Calculated properties

With PBE+D3(BJ), we obtain for neutral antisite Te on the Se sublattice (Te(Se)) (site 2 of 2) in trigonal Sn2SSe2Te (space group P3m1) (24-site supercell, all Δμ = 0 relative to the elemental phases) an energy of formation of 0.47 eV. Calculations on a neutral H interstitial in IrO2 (space group P42/mnm) (24-atom cell, O-rich) with RPBE (remark: doubtful: it includes the strain energy of another functional's geometry) yield an energy of formation of 0.51 eV. Calculations on a neutral missing Bi atom (v(Bi)) (site 3 of 3) in triclinic Bi3SbTe6 (space group P1) (30-site supercell, all Δμ = 0 relative to the elemental phases) with r²SCAN+D3(BJ) yield an energy of formation of 2.32 eV. Calculations on a neutral missing Te atom (v(Te)) in rhombohedral SnGeSeTe (space group R3m) (28-site supercell, all Δμ = 0 relative to the elemental phases) with GGA-PBEsol (remark: doubtful) yield an energy of formation of 1.92 eV. Calculations on a neutral missing Se atom (v(Se)) in orthorhombic Zn4SSeTe2 (space group Amm2) (32-site supercell, all Δμ = 0 relative to the elemental phases) with GGA-PBE yield an energy of formation of 2.99 eV. With WC, we obtain for a neutral native Al interstitial (Al(i)) in orthorhombic Hf2Al3 (space group Fdd2) (30-atom simulation cell, Hf-rich chemical potentials) (remark: doubtful: it includes the strain energy of another functional's geometry) an energy of formation of 3.82 eV. Calculations on a neutral missing B atom (v(B)) in hexagonal hafnium diboride (24-atom simulation cell, B-rich chemical potentials) with GGA-PBE yield an energy of formation of 3.60 eV. Calculations on a neutral S vacancy (next to 2 Mo and 1 Re) in MoReS2Te2 (space group Imm2) (24-atom cell, from the pure elements) with GGA-PBEsol yield an energy of formation of 3.89 eV. Calculations on a neutral missing P atom (v(P)) in tetragonal GaAlP2 (space group P-4m2) (32-site supercell, all Δμ = 0 relative to the elemental phases) with GGA-PBE yield an energy of formation of 3.86 eV. With GGA-PBE, we obtain for a neutral O vacancy (next to 1 Hf and 1 Ti) in Pb2HfTiO6 (space group P4mm) (30-atom cell, from the pure elements) an energy of formation of 4.85 eV. Calculations on a neutral Si vacancy in ZrSiO (space group P4/nmm) (24-atom cell, from the pure elements) with optB88-vdW (remark: doubtful: it includes the strain energy of another functional's geometry) yield an energy of formation of 0.56 eV. Calculations on neutral antisite Ta on the Ti sublattice (Ta(Ti)) in rhombohedral TiTaSi2 (space group R-3m) (28-site supercell, all Δμ = 0 relative to the elemental phases) with MACE-MPA-0 (machine-learned potential) yield an energy of formation of 0.77 eV. Calculations on a neutral missing Ag atom (v(Ag)) in delafossite silver aluminate (space group R-3m) (28-site supercell, all Δμ = 0 relative to the elemental phases) with r2SCAN meta-GGA yield an energy of formation of 1.47 eV. Calculations on neutral antisite Pt on the Zr sublattice (Pt(Zr)) (site 1 of 3) in monoclinic Zr3PtS4Te4 (space group Pm) (24-site supercell, all Δμ = 0 relative to the elemental phases) with r²SCAN+D3(BJ) yield an energy of formation of 3.67 eV. Calculations on a neutral C vacancy (site 1 of 4) in Sn5C4Ge (space group Cm) (30-atom cell, from the pure elements) with r2SCAN meta-GGA (remark: doubtful: it includes the strain energy of another functional's geometry) yield an energy of formation of -2.27 eV. Calculations on a neutral missing S atom (v(S)) (site 1 of 2) in orthorhombic lithium hydrosulfide (LiHS) (space group Pmc21) (24-site supercell, all Δμ = 0 relative to the elemental phases) with SevenNet-0 (machine-learned potential) yield an energy of formation of 2.34 eV. Calculations on a neutral Ag vacancy (next to 4 Ag, 4 Ni and 4 Sn) in Ag3CuNi2Sn2 (space group Amm2) (32-atom cell, from the pure elements) with GGA-PBEsol yield an energy of formation of 0.34 eV. With GGA-PBE, we obtain for a neutral missing Sb atom (v(Sb)) (site 3 of 3) in a sheet of ScSb3Se2Te4 (20-site supercell, all Δμ = 0 relative to the elemental phases) (remark: doubtful: the cell, or its vacuum, may be too small for this result) an energy of formation of 1.36 eV. Calculations on a neutral missing Se atom (v(Se)) (6-fold site) in trigonal Bi2Se (space group P-3m1) (36-atom simulation cell, Se-rich chemical potentials) with MACE-MPA-0 (machine-learned potential) yield an energy of formation of 1.20 eV. With SevenNet-0 (machine-learned potential), we obtain for a neutral Li vacancy (site 1 of 2) in Li2TaNbO6 (space group R3) (40-atom cell, from the pure elements) an energy of formation of 4.34 eV. With PET-MAD-S 1.6 (machine-learned potential), we obtain for neutral antisite Si on the Pd sublattice (Si(Pd)) (11-fold site) in monoclinic TiPtPd2Si4 (space group Pm) (32-site supercell, all Δμ = 0 relative to the elemental phases) an energy of formation of 1.25 eV. With PBE+D3, we obtain for a neutral native Sn interstitial (Sn(i)) in hexagonal tin carbide (SnC) (space group P63mc) (36-atom simulation cell, Sn-rich chemical potentials) (remark: doubtful: it includes the strain energy of another functional's geometry) an energy of formation of 7.31 eV. Calculations on a neutral Al-on-Sb antisite in AlSb (space group P3m1) (under +1% of biaxial strain in the (0001) plane, 36-atom cell, Al-rich) with SCAN (remark: doubtful: it includes the strain energy of another functional's geometry) yield an energy of formation of 2.25 eV. With PET-OMat-S+D3(BJ) (machine-learned potential), we obtain for a neutral missing Si atom (Va(Si)) in cubic V6PtSi (space group Pm-3) (32-site supercell, all Δμ = 0 relative to the elemental phases) an energy of formation of 5.21 eV. Calculations on a neutral Ge vacancy (v(Ge)) (site 1 of 2) in R8 germanium (32-site supercell, all Δμ = 0 relative to the elemental phases) with GFN1-xTB (tight binding) yield an energy of formation of 0.28 eV. Calculations on a neutral Sb vacancy in InSbNi2O6 (space group R3) (40-atom cell, from the pure elements) with GGA-PBE (remark: not the ground state) yield an energy of formation of 6.11 eV. With GGA-PBEsol, we obtain for a neutral native H interstitial (H(i)) in orthorhombic HAlO2 (space group Pmn21) (32-site supercell, all Δμ = 0 relative to the elemental phases) an energy of formation of 3.90 eV. With optB88-vdW, we obtain for a neutral Zn vacancy in wurtzite ZnO (space group P63mc) (36-atom cell, Zn-rich) (remark: doubtful: it includes the strain energy of another functional's geometry) an energy of formation of 5.64 eV. With TPSS, we obtain for a neutral Ru-on-Al antisite in B2 RuAl (space group Pm-3m) (32-atom cell, Al-rich) (remark: doubtful: it includes the strain energy of another functional's geometry) an energy of formation of 3.69 eV. Calculations on a neutral Ga-on-B antisite in GaBS2 (space group P-6m2) (32-atom cell, from the pure elements) with DFT-LDA (remark: doubtful: it includes the strain energy of another functional's geometry) yield an energy of formation of -0.58 eV. Calculations on a neutral missing O atom (v(O)) in O1-nickel dioxide (27-atom simulation cell, Ni-rich chemical potentials) with r²SCAN+rVV10 yield an energy of formation of 0.71 eV. With GGA-PBE, we obtain for neutral antisite Al on the Ir sublattice (Al(Ir)) in CsCl-type AlIr (32-atom simulation cell, Ir-rich chemical potentials) (remark: doubtful: it includes the strain energy of another functional's geometry) an energy of formation of 4.04 eV.